cobalt (P63/mmc, #194), C at an interstitial site, ferromagnetic, most stable site, C next to 6 Co, C taken from diamond
functional: r2SCAN on rescaled RPBE geometries
remark: the same calculation in RPBE missed its lab check on heats of solution; this functional tends to overestimate metals' moments
solution energy (without zero-point energy): 1.15 eV

in-plane migration of the substitutional Co plus Al-site vacancy pair along the Σ3 (111)[1-10] symmetric tilt boundary of IrAl with the CsCl structure
functional: GGA-PBEsol
remark: not checked against measurements; the defect probably lies lower away from the boundary; its electronic state is unsure
migration barrier in the easiest direction minus the bulk's: -2.04 eV
migration barrier in the easiest direction minus the bulk's, plus the segregation energy: 0.06 eV

AlN(10-10), with one NH2 on each top Al and one H on each top N, band of the antisymmetric Al-N stretch of NH bonded to three Al (2 modes per cell) at the reacting site after the step N-H* + N-Hf(NH2)3* → (N)2Hf(NH2)2* + NH3 (earlier: HfCl4 binds at N-H and loses Cl as HCl, then NH3 replaces the grafted group's Cl with NH2, releasing HCl (three times)), 0.9 nm² cell
functional: GGA-PBEsol
remark: the product may have lower forms
mean length of the stretching bonds: 1.888 Å

β-silicon nitride, Ge atom occupying a Si lattice site neighboring a B atom occupying a Si lattice site, charge 0, spin 1/2, about Cs symmetry, nucleus: Si with 4 N at 1.73 to 1.76 Å, 3.22 Å from the atom with the most spin, mean of 2 alike
functional: r2SCAN on HSE06 geometries
remark: the isotropic part lacks core polarization
isotropic ²⁹Si hyperfine coupling a: 5.22 MHz
axial ²⁹Si hyperfine coupling b (A∥ = a + 2b): -0.55 MHz

amorphous In-Ga mixed oxide with a molar In-to-Ga ratio of 1:5, Ga atom (bonded to 5 O; 2.34 Å from the defect) at interstitial H (charge +1; as a hydroxyl; nearest metals Ga at 2.3 Å, Ga at 2.5 Å, Ga at 2.7 Å, In at 2.9 Å and In at 3.1 Å)
functional: r²SCAN
remark: such values missed their lab check; a learned potential made the glass
quadrupole coupling C_Q of ⁷¹Ga: -11.6 MHz
field-gradient asymmetry η: 0.85

a-SiCN:H with 21 at.% H (modeled as Si46N32C26H28), reaction Si-H + HCl → Si-Cl + H2 of one molecule with one Si-H bond, at one 1.5 Å bond picked as typical, with the attacked Si bonded to H at 1.50, C at 1.82, C at 1.84 and C at 1.88 Å, and the leaving H to 1 Si
functional: r2SCAN on r2SCAN+rVV10 geometries
remark: not checked against measurements; the glass is a bond-switching model; other bonds change too; this glass's gap and easiest reactions may be those of defects
energy of the molecule beside the bond before it reacts (relative to the free gas and the empty glass): 1.06 eV

amorphous In-Ga-Zn oxide (In:Ga:Zn = 2:1:1), In atom (bonded to 6 O; to 5 O without the defect; 3.45 Å from the defect) at interstitial H (charge -1; as a hydroxyl; nearest metals Zn at 2.6 Å, In at 2.7 Å, In at 3.0 Å, In at 3.1 Å and In at 3.1 Å)
functional: r²SCAN
remark: such values missed their lab check, which had only other elements; a learned potential made the glass; metals trap two of the electrons, and in HSE06 such forms are almost never as stable as charge +1; includes a lasting rearrangement of the glass
quadrupole coupling C_Q of ¹¹⁵In: 193 MHz
field-gradient asymmetry η: 0.85

galena (PbS) (Fm-3m), In on Pb's site, with the pure elements as reservoirs
functional: r2SCAN+rVV10 with HSE06 band edges
remark: not checked against measurements
formation energy with Fermi level in mid gap: 0.09 eV
most stable charge with Fermi level in mid gap: 1 e

amorphous mixed oxide of indium, gallium and zinc in the atomic proportions 3:1:2, 17 O atoms (those within 4 Å of the defect) at an O vacancy with one H 2.8 Å away (charge -1; as H on metal; the missing O was bonded to 1 In, 1 Ga and 2 Zn; the metals nearest to the vacant site are Ga at 1.5 Å, In at 1.8 Å, Zn at 2.7 Å, Zn at 2.9 Å and Zn at 3.0 Å)
functional: r²SCAN
remark: not checked against measurements; a learned potential made the glass; it may ionize in a larger cell; metals trap two of the electrons, and in HSE06 such forms are almost never as stable as charge +1; without the cell's charged background, about 0.2 eV higher per unit of positive charge
mean initial-state O 1s binding-energy shift (relative to the same atoms without the defect): -0.16 eV

Si0.5Ge0.5(001)/SiO2 heterostructure with the Si0.5Ge0.5 epitaxially strained to Si, O vacancy (charge 0; 5.6 Å into the amorphous SiO2 from the interface; nearest its centre are Si at 1.3 Å, Si at 1.4 Å and O at 2.3 Å) in a stack
functional: PBEsol on HSE06 geometries
remark: atoms' shifts narrowly missed their lab check; one small model of the interface; the alloy is an ordered stand-in
initial-state Si 2p binding-energy shift caused by the defect (one atom 1.3 Å from the defect's centre): -0.04 eV
initial-state Si 2p binding-energy shift caused by the defect (one atom 1.4 Å from the defect's centre): -0.04 eV
initial-state O 1s binding-energy shift caused by the defect (one atom 2.3 Å from the defect's centre): 0.09 eV
initial-state O 1s binding-energy shift caused by the defect (one atom 2.4 Å from the defect's centre, the lower in value of 2 sorts there): 0.03 eV
initial-state O 1s binding-energy shift caused by the defect (one atom 2.4 Å from the defect's centre, the higher in value of 2 sorts there): 0.09 eV
initial-state O 1s binding-energy shift caused by the defect (mean over 2 atoms 2.5 Å from the defect's centre): 0.03 eV

hydroxylated monoclinic HfO2(001) slab carrying 7.6 bridging OH groups per square nanometer, band of the antisymmetric Hf-O stretch of O bonded to three Hf (the 3rd highest in wavenumber of 3 such; one mode per cell) at the reacting site before the step O-H* + (O)2HfCl2* → (O)3HfCl* + HCl (earlier: HfCl4 binds at O-H and loses Cl as HCl, then the grafted group loses Cl as HCl to another O-H; one surface proton had also moved), 1.1 nm² cell
functional: rev-vdW-DF2
mean length of the stretching bonds: 2.006 Å

anatase TiO2 (I41/amd) with a 1.56% Ce fraction on the Ti sublattice (4.6×10²⁰ cm⁻³), periodic array of neutral dopants, at the undoped r2SCAN lattice, no spin-orbit coupling
functional: LAK on r2SCAN geometries
remark: not checked against measurements
number of free carriers per dopant in the host's bands: 0.00

monoclinic zirconia, Ta atom occupying a Zr lattice site neighboring a Ca atom occupying a Zr lattice site, charge 0, spin 1/2, about C1 symmetry, nucleus: O with 2 Zr at 2.13 to 2.22 Å and 1 Ca at 2.28 Å, with the most spin
functional: r2SCAN on HSE06 geometries
remark: this charge is never the stable one; in a test radical the isotropic part was over 25% off the all-electron value
isotropic ¹⁷O hyperfine coupling a: -84.4 MHz
axial ¹⁷O hyperfine coupling b (A∥ = a + 2b): -112 MHz

amorphous In2O3 (a-In2O3), O atom (bonded to 4 In at 2.12 to 2.35 Å), defect-free, quenched sample 6
functional: r2SCAN with semicore states
remark: such values missed their lab check; a learned potential made the glass; the sign means little, as η is near 1
quadrupole coupling C_Q of ¹⁷O: -1.51 MHz

oxidation of the Si–Si bond in the silicon cluster model SiH2(OH)-SiF3 by HO2⁻ in aqueous solution, 3 further explicit waters, etchant at 1 mol/L, multistep oxidation
functional: r2SCAN-D4/SMD//B3LYP-D4
remark: this method missed its lab check; counts from a minimum that may not be reached
Gibbs energy barrier at 25 °C (largest rise from the reactants or any minimum reached first, even off the path): 44.1 kJ/mol
log10 of the Eyring rate per bond in s⁻¹ (25 °C, 1 mol/L of etchant): 5.1

an O vacancy near the interface of amorphous Al2O3 on bixbyite In2O3(001), 3.0 Å into the amorphous Al2O3 from interface 1, at a site bonded to 3 Al
functional: HSE
remark: one site in one model; not converged with the cell's size; a lower structure may be missing; this method missed its lab check
effective correlation energy U (charge +1): -2.55 eV